Simulation summary

cubic IrRhZnAl (space group F$\bar{4}$3m, No. 216), (110) slab, d$_{slab}$ = 10.5 Å
functional: r²SCAN+SOC
surface energy σ: 2.20 J/m²

orthorhombic Mg$_{3}$S$_{2}$Se (space group Immm, No. 71), (100) slab, d$_{slab}$ = 5.6 Å
functional: r²SCAN+SOC
remark: doubtful: it includes the strain energy of another functional's geometry
surface energy σ: 1.09 J/m²

tetragonal Pb$_{4}$SnTe$_{5}$ (space group I4/mmm, No. 139), (001) slab, d$_{slab}$ = 16.0 Å
functional: MACE-MPA-0 (machine-learned potential)
surface energy σ: 0.17 J/m²

rhombohedral LaPd$_{2}$Ga (space group R$\bar{3}$m, No. 166), (11$\bar{2}$0) slab, d$_{slab}$ = 8.8 Å
functional: PET-OMat-S (machine-learned potential)
surface energy σ: 0.99 J/m²

rhombohedral Hf$_{2}$C (space group R$\bar{3}$m, No. 166), (11$\bar{2}$0) slab, d$_{slab}$ = 4.9 Å
functional: mBEEF
remark: doubtful: it includes the strain energy of another functional's geometry
surface energy σ: 2.68 J/m²

hexagonal CsVI$_{3}$ (space group P6$_{3}$/mmc, No. 194), (10$\bar{1}$0) slab, d$_{slab}$ = 13.8 Å
functional: SevenNet-0+D3(BJ) (machine-learned potential)
remark: not the ground state
surface energy σ: 0.15 J/m²

monoclinic ZrGa$_{2}$Al$_{3}$ (space group C2/c, No. 15), (001) slab, d$_{slab}$ = 15.6 Å
functional: HSE12s
remark: doubtful: it includes the strain energy of another functional's geometry
surface energy σ: 0.80 J/m²

cubic HfCoNiIn (space group F$\bar{4}$3m, No. 216), (110) slab, d$_{slab}$ = 6.6 Å
functional: HSE06
remark: doubtful: it includes the strain energy of another functional's geometry
surface energy σ: 1.98 J/m²

monoclinic ScInAlN$_{3}$ (space group C2/c, No. 15), (010) slab, d$_{slab}$ = 4.7 Å
functional: GGA-PBEsol
surface energy σ: 2.34 J/m²

tetragonal Ni$_{3}$Fe (space group P4/mmm, No. 123), (110) slab, d$_{slab}$ = 7.0 Å
functional: BEEF-vdW
remark: doubtful: it includes the strain energy of another functional's geometry
surface energy σ: 2.21 J/m²

orthorhombic Ni$_{5}$Al$_{3}$ (space group Pbam, No. 55), (100) slab, d$_{slab}$ = 7.4 Å
functional: r²SCAN+rVV10
surface energy σ: 2.66 J/m²

Mg2STe (space group R3m), (11-20) surface, 8.5 Å film
functional: PBEsol+SOC
remark: doubtful: it includes the strain energy of another functional's geometry
surface energy σ: 0.36 J/m²

tetragonal AgCu$_{2}$ (space group I4/mmm, No. 139), (110) slab, d$_{slab}$ = 3.8 Å
functional: SevenNet-l3i5 (machine-learned potential)
surface energy σ: 1.15 J/m²

tetragonal LaPd$_{2}$Ga$_{2}$ (space group P4/nmm, No. 129), (100) slab, d$_{slab}$ = 6.6 Å
functional: PET-OMAD-S (machine-learned potential)
surface energy σ: 1.04 J/m²

orthorhombic Sc$_{2}$ZrN$_{3}$ (space group Immm, No. 71), (001) slab, d$_{slab}$ = 9.5 Å
functional: r²SCAN+D3(BJ)
surface energy σ: 3.18 J/m²

hexagonal Ti$_{2}$In (space group P6$_{3}$/mmc, No. 194), (11$\bar{2}$0) slab, d$_{slab}$ = 9.4 Å
functional: r²SCAN
surface energy σ: 1.63 J/m²

trigonal SrLaCu$_{2}$Sb$_{2}$ (space group P$\bar{3}$m1, No. 164), (11$\bar{2}$0) slab, d$_{slab}$ = 6.6 Å
functional: HSE06
remark: doubtful: it includes the strain energy of another functional's geometry
surface energy σ: 0.93 J/m²

tetragonal Sc$_{2}$PdCu (space group P4/mmm, No. 123), (110) slab, d$_{slab}$ = 9.2 Å
functional: r²SCAN
surface energy σ: 1.34 J/m²

NbRhNi2 (space group Pmmn), (100) surface, 8.5 Å film
functional: SevenNet-l3i5 (machine-learned potential)
surface energy σ: 1.62 J/m²

tetragonal ZrTi$_{4}$Co (space group P4/mmm, No. 123), (110) slab, d$_{slab}$ = 8.4 Å
functional: EAM (force field)
surface energy σ: 1.50 J/m²

orthorhombic Sc$_{3}$InN$_{4}$ (space group Pmmn, No. 59), (100) slab, d$_{slab}$ = 8.0 Å
functional: HSE06
remark: doubtful: it includes the strain energy of another functional's geometry
surface energy σ: 2.74 J/m²

MgZr3Rh4 (space group R-3m), (11-20) surface, 11.4 Å film
functional: r²SCAN
surface energy σ: 1.52 J/m²

tetragonal MgHfZrZn (space group P4mm, No. 99), (110) slab, d$_{slab}$ = 10.9 Å
functional: HSE06
remark: doubtful: it includes the strain energy of another functional's geometry
surface energy σ: 1.52 J/m²

tetragonal CaPd$_{2}$In$_{7}$ (space group I4/mmm, No. 139), (100) slab, d$_{slab}$ = 4.6 Å
functional: rev-vdW-DF2
remark: doubtful: it includes the strain energy of another functional's geometry
surface energy σ: 0.82 J/m²

monoclinic Cs$_{2}$SrSn$_{2}$Se$_{4}$ (space group C2/m, No. 12), (010) slab, d$_{slab}$ = 4.2 Å
functional: PBEsol+D3
remark: doubtful: it includes the strain energy of another functional's geometry
surface energy σ: 0.36 J/m²

hexagonal Sc$_{4}$C$_{2}$SSe (space group P$\bar{6}$m2, No. 187), (11$\bar{2}$0) slab, d$_{slab}$ = 3.4 Å
functional: LDA
remark: doubtful: it includes the strain energy of another functional's geometry
surface energy σ: 1.38 J/m²

tetragonal Rb$_{2}$PdBr$_{4}$Cl$_{2}$ (space group I4/mmm, No. 139), (101) slab, d$_{slab}$ = 17.6 Å
functional: rev-vdW-DF2
remark: doubtful: it includes the strain energy of another functional's geometry
surface energy σ: 0.17 J/m²

monoclinic Ti$_{2}$VC$_{2}$ (space group C2/m, No. 12), (001) slab, d$_{slab}$ = 5.5 Å
functional: PET-OMAD-S (machine-learned potential)
surface energy σ: 2.43 J/m²

In3AlO6 (space group P-6m2), (11-20) surface, 5.1 Å film
functional: GGA-PBEsol
surface energy σ: 1.17 J/m²

orthorhombic CuPtSb (space group Cmce, No. 64), (001) slab, d$_{slab}$ = 6.4 Å
functional: GGA-PBEsol
surface energy σ: 1.41 J/m²

Hf3Ru2Ni (space group P4/mmm), (110) surface, 9.0 Å film
functional: HSE06
remark: doubtful: it includes the strain energy of another functional's geometry
surface energy σ: 2.12 J/m²

hexagonal Co$_{4}$PdNi (space group P$\bar{6}$m2, No. 187), (11$\bar{2}$0) slab, d$_{slab}$ = 5.1 Å
functional: PET-OMat-S (machine-learned potential)
surface energy σ: 2.15 J/m²